DFT results

polar orthorhombic (Pca21) HfO2 with Sr on 3.12% of the cation sites and compensating vacancies on 1.56% of the O sites (epitaxial constraint: polar phase (001), biaxial strain -3%, orientation of lowest energy for this phase, 1 SQS, Hf31SrO63) was studied in HSE06 on r²SCAN+rVV10 geometries (remark: not checked against measurements), where its highest occupied energy level vs. that of the ferroelectric Pca2_1 film, aligned on the anions equals -0.08 eV and its conduction-band offset relative to the polar Pca21 film (anion-aligned) equals -0.12 eV.
wurtzite GaN containing 16.7 at.% yttrium relative to total cations ((0001) film, εxx = εyy = 0%, single SQS cell (Ga40Y8N48), single ferroelectric domain) was studied in DFT (PBEsol) (remark: the same calculation in r2SCAN+rVV10 missed its lab check), where its effective d33 of a film clamped by its substrate, along the film normal equals 5.05 pm/V.
A Zn atom (bonded to 4 O; 3.60 Å from the defect) (the lower in coupling of 2 such) at an O vacancy (charge +2; the missing O was bonded to 2 In and 1 Zn; nearest metals In at 2.2 Å, In at 2.5 Å, Zn at 2.7 Å, Ga at 3.4 Å and Ga at 3.5 Å) in amorphous 1:3:2 indium-gallium-zinc oxide was studied in DFT (r2SCAN) (remark: such values missed their lab check; a learned potential made the glass; includes a lasting rearrangement of the glass), where its ⁶⁷Zn quadrupolar coupling constant C_Q equals 20.8 MHz and its EFG asymmetry parameter η equals 0.72.
the aqueous equilibrium [Cd(H2PO4)(H2O)5]⁺ ⇌ [Cd(HPO4)(H2O)5] + H⁺ (ligand, in any protonation state: phosphate) was studied in ωB97M-V/C-PCM//B3LYP-D4 with no outer waters and a literature proton hydration energy (remark: the same calculation in ωB97M-V/SMD missed its lab check), where its acid ionization constant (pK_a) at 25 °C equals 6.4.
He hopping between interstitial positions in Si (path: the lowest for long-range travel, charge 0) was studied in DFT (r2SCAN), where its Em equals 0.75 eV.
Within r²SCAN ΔSCF, a metal with a share of the trapped electrons at an O vacancy holding one H (charge -1; with two electrons trapped on metals) in low-density a-InGaZnO4 (ρ = 4.75 g/cm³) (remark: not checked against measurements; a learned potential made the glass; without the cell's charged background, about 0.2 eV higher per unit of positive charge; some sites may ionize in a larger cell; most sites are probably less stable than at charge +1) is found to have a Zn 2p ⟨ΔEb⟩ over 4 Zn sites (zero at the mean Zn binding energy of the film without defects) of -0.22 eV, a lowest shift in Zn 2p core-electron binding energy (ΔCEBE) among 4 zinc sites, measured from the zinc mean in the defect-free film of -0.87 eV and a Zn 2p binding energy minus its mean over Zn atoms in the defect-free film, highest of 4 sites where the atom in question is Zn of 0.43 eV.
an unsupported (-111) nanosheet comprising 5 cationic layers of m-HfO2 (P21/c) (4 O per face in a 44 Å² surface unit cell, each replaced with 2 F) was studied in r²SCAN+rVV10 (remark: the same calculation in HSE06 missed its lab check; the k-mesh can miss a band edge), where its ionisation potential from the bulk valence band maximum averaged over the two faces equals 9.97 eV.
the reaction Mo(CH2CHCH2)Cp(CO)2* → Mo(CH2CHCH)Cp(CO)2* + H* on Mo(110) precovered with 1.1 (Cp) per nm² (cell cross-section 1.75 nm^2) was studied in harmonic transition-state theory on rev-vdW-DF2 (remark: this method missed its lab check on clean surfaces' barriers; it may split as it lands; may be too fast, as any rise to the separated fragments isn't counted), where its log10 k_fwd (s⁻¹) at 200 °C equals 8.3, its log10 k_fwd (s⁻¹) at 300 °C equals 9.2 and its log10 k_fwd (s⁻¹) at 400 °C equals 9.8.
An O atom (bonded to 4 Zn; 3.83 Å from the defect) at an O vacancy (charge 0; the missing O was bonded to 1 In and 3 Zn; nearest metals In at 1.7 Å, Zn at 1.8 Å, Zn at 1.9 Å, Zn at 2.3 Å and Zn at 3.4 Å) in amorphous In-Zn oxide (In:Zn = 1:3) was studied in LAK on r²SCAN geometries (remark: such values missed their lab check; a learned potential made the glass), where its NQCC C_Q for ¹⁷O equals 3.36 MHz.
Within r²SCAN+rVV10, the reaction O-H* + SiMe2Cl2 → O-SiMe2Cl* + HCl (SiMe2Cl2 = dichlorodimethylsilane) on methylated a-SiO2 representing SiOCH, with surface densities of 2.8 nm⁻² for Si-CH3 and 1.4 nm⁻² for OH (simulation cell cross-section 1.45 nm²) (remark: one patch of a glass that a learned potential made; the slab may have a lower form) is found to have a length of the new Si-O bond in the product of 1.63 angstrom.
Within r²SCAN+rVV10, a C atom (in C2H6In; bonded to 3 H and In; one of 2 alike) of the adsorbed product of the step O-H* + InMe3 → O-InMe2* + CH4 on hydroxylated (0001) slab of wurtzite ZnO (bridging OH: 5.6 nm⁻²) (adsorbed at a surface density of 0.92 × 10¹⁴ per cm²) (remark: the slab has an unscreened polarization field; the product may have lower forms) is found to have an internuclear distance of the carbon-hydrogen bond of 1.09 angstrom, an internuclear distance of the carbon-indium bond of 2.16 angstrom and a vertical position with respect to the top non-H surface atom prior to adsorption of 2.6 angstrom.
a free-standing (010) film of 6 cation layers cut from non-polar orthorhombic (Pbcn) Hf0.5Zr0.5O2 (indexed on a 4.9 × 5.7 × 5.2 Å cell, Hf and Zr in alternate planes, with 1 H2O taken up on each face per 26 Å² cell) was studied in PBEsol on r²SCAN+rVV10 geometries (remark: not checked against measurements; it may have no barrier to the lower form; sensitive to the arrangement of H; only metastable), where its absolute electrostatic potential energy difference between the vacuum regions on either side of the slab equals 0.39 eV.
Within rev-vdW-DF2, single Cs atom on suspended single-layer 1H-TaS2 with one V_S in the top face (at the energy maximum along the penetration reaction coordinate) is found to have a deformation energy of the sheet of 6.19 eV.
the gas-phase dissociation AlMe(OH)2 → AlMe(OH) + OH was studied in ωB97M-V//ωB97X-D3(BJ) (remark: not checked against measurements), where its energy required to break the bond at T = 0 K equals 5.59 eV.
Within rev-vdW-DF2, SiClN(C(CH3)(NCH3))(CH3) adsorbed on Ni-terminated δ-Ni2Si(100) (axes b < a < c) is found to have an adsorbate Si–Cl bond length of 2.13 angstrom.
A Ga atom (with a share of the trapped electrons; neighbours O at 1.82, 1.91, 2.02 and 2.03 Å; nearest metal In at 2.85 Å; 1.67 Å from the defect) at an O vacancy (charge 0; the missing O was bonded to 1 In, 1 Ga and 2 Zn; nearest metals Ga at 1.7 Å, In at 1.8 Å, Zn at 1.9 Å, Zn at 2.8 Å and Zn at 2.9 Å) in amorphous 5:1:6 indium-gallium-zinc oxide was studied in LAK on r²SCAN geometries (remark: such values missed their lab check; a learned potential made the glass), where its ⁷¹Ga quadrupole coupling C_Q (eQV_zz/h) equals -9.6 MHz and its EFG asymmetry parameter η equals 0.61.